{"compound": "α-cristobalite SiO2(101) with 4.9 single silanols per nm²", "system": "band of the Hf-O stretch of O bonded to Hf and Y (one mode per cell) at the reacting site after the step Y-O-H* + HfCl4 → Y-O-HfCl3* + HCl (earlier: YCp3 binds at O-H and loses Cp as CpH, then H2O replaces the grafted group's Cp with OH, releasing CpH (twice)), 1.6 nm² cell", "method": "rev-vdW-DF2", "remark": "one OH had gained or lost an atom beforehand, which the equation doesn't show; the product may have lower forms", "average length of the stretching bonds [angstrom]": 1.849}